Simulation summary

With r²SCAN with a full core hole, we obtain for an O atom (of a hydroxyl; neighbours Ga at 1.89 Å (which has 5 O), Ga at 1.90 Å (5 O); H at 1.004 Å; 1.0 Å from the defect) at interstitial H (charge +1; as a hydroxyl; nearest metals Zn at 2.4 Å, Ga at 2.6 Å, Ga at 2.6 Å, Zn at 2.8 Å and Zn at 2.8 Å) in non-crystalline Ga-Zn oxide of metal composition Ga:Zn = 5:1 (broadening = 1 eV, energy calibrated to expt. ZnO peak) (remark: such values missed their lab check; a learned potential made the glass) an onset of the O K-edge absorption (where the cross-section reaches 0.25 Mb) of 534.18 eV, a centroid of the O K-edge absorption (over 528 to 548 eV) of 540.13 eV, a peak energy of the O K-edge absorption (1st of 3 peaks) of 536.1 eV, a peak energy of the O K-edge absorption (2nd of 3 peaks) of 539.4 eV and a peak energy of the O K-edge absorption (3rd of 3 peaks) of 542.4 eV.
With r²SCAN, we obtain for heavily doped ZnSe (F-43m) with 3.12% substitution of Zn by Li ([Li] = 6.9×10²⁰ cm⁻³) (periodically repeated neutral impurity with -43m point symmetry, at the pure host's r2SCAN lattice constants) (remark: not checked against measurements) a mean nearest-neighbor distance of Li of 2.478 Å, a displacement of Li from the lattice site of 0.00 Å and a mean nearest-neighbor distance of the replaced atom in the undoped host of 2.454 Å.